Calculated properties

compound	space group	system	method	remark	result
an extra Al atom in amorphous TaB2	-	relaxed from the largest voids, mean over sites	r2SCAN	a learned potential made the glass	net Bader charge on Al in the relaxed resting position 2.19 e; atoms-in-molecules (AIM) volume of Al at its stable site 4.5 Å³; local moment on the Al atom at its resting site 0.0 Bohr magnetons; equilibrium distance between Al and the closest atom 2.06 Å
α-quartz SiO2	P3221	interstitial Pd, in the lowest form on its migration path	PBEsol	a rival form or path lies close; not checked against measurements	lowest eigenvalue of the elastic dipole tensor in charge state 0 (positive for lattice expansion) 0.6 eV; median of the three elastic dipole tensor eigenvalues for the defect with charge 0 (positive when the crystal tends to expand) 1.3 eV; elastic dipole tensor, max. principal value (q = 0, > 0 for expansion) 6.4 eV
ZB InP	-	Li_i defect, defect charge of +1	r2SCAN	-	Li–P distance to the 4 nearest P neighbors 2.55 Å; harmonic lithium–phosphorus stretch constant for the 4 closest phosphorus atoms 1.2 eV/Å²; Li–In distance to the 6 nearest In neighbors 3.06 Å; harmonic lithium–indium stretch constant for the 6 closest indium atoms 0.9 eV/Å²
W(110) + 28.3 F/nm² (adsorbed on the bare surface)	-	0.85 nm² surface cell	r²SCAN+rVV10	a rebuilt layer, which a real surface needn't reach; this method missed its lab check on level shifts	electronic work function 5.58 eV; change in surface work function compared with the surface before modification 0.65 eV
amorphous HfO2 with 6.7 OH/nm²	-	PCl3 adsorbed, 1.19 nm² supercell	r²SCAN+rVV10	one patch of a glass that a learned potential made	adsorption-induced dipole moment per cell, positive if its positive end points away from the surface -0.16 e Å; ΔE_ZPE of adsorption 0.01 eV; ΔS_ads^harm at 250 °C, 1 bar -158 J/(mol K)
amorphous InGaZnO4 with 6.9 OH per nm²	-	surface Ga atom (bonded to 4 O, and to O of the adsorbate; 2.6 Å below the adsorbate-free surface's top heavy atom) beside intact adsorbed H2O, coverage 0.86 per nm²	r²SCAN ΔSCF on r²SCAN+rVV10 geometries	its lab check passed, but had no case like this; one small patch, and a learned potential made the glass; the surface is metastable, as it has a lower form	binding energy offset of the gallium 2p3/2 photoemission peak from the substrate's own peak 0.51 eV; ΔBE_initial(Ga 2p3/2) vs. substrate peak 0.13 eV; final-state relaxation term in BE(Ga 2p3/2) − BE(substrate Ga 2p3/2) 0.38 eV
gas-phase dissociative ionization e⁻ + (CH2SiCl2)2 → C2H3Cl4Si2⁺ (SMILES Cl[Si]1(Cl)[CH][Si](Cl)(Cl)C1) (rearranged) + H + 2 e⁻	-	parent molecule: 1,1,3,3-tetrachloro-1,3-disilacyclobutane	CCSD(T)//ωB97X-D3(BJ)	not checked against measurements	minimum energy thermochemically required for the reaction at 0 K 12.71 eV
gaseous Nb(OEt)⁺	-	cation of: ethoxoniobium	ωB97M-V//ωB97X-D3(BJ)	-	spin multiplicity of the ground state 4